Simulation summary

crystal & case & method & ¹³C hyperfine A-tensor eigenvalue closest to zero [MHz] & ¹³C hyperfine principal value A$_2$ (intermediate in magnitude) [MHz] & principal ¹³C hyperfine coupling constant of largest magnitude [MHz] & core-polarization contribution to the ¹³C isotropic hyperfine coupling constant [MHz] \\
\hline
4H-silicon carbide & complex of boron on the silicon site and hydrogen at an interstitial site ($\mathrm{B_{Si}}$–$\mathrm{H_{i}}$), 4H polytype, charge -1, spin 1/2, on the hexagonal site of Si, about C3v symmetry, nucleus: C with 4 Si at 1.88 to 1.91 Å, 4.33 Å from the atom with the most spin, mean of 3 alike & HSE06 & 26.8 & 26.9 & 31.0 & -0.88 \\